{"formula": "amorphous InGaZnO4 of low density (4.75 g/cm³)", "case": "O atom (bonded to 2 In and 1 Zn; 3.60 Å from the defect) at interstitial H (charge +1; as a hydroxyl; nearest metals In at 2.8 Å, In at 2.8 Å, Ga at 2.8 Å, In at 2.9 Å and Ga at 2.9 Å)", "xc": "HSE06 on r2SCAN geometries", "remark": "such values missed their lab check; a learned potential made the glass", "¹⁷O C_Q [MHz]": 5.49}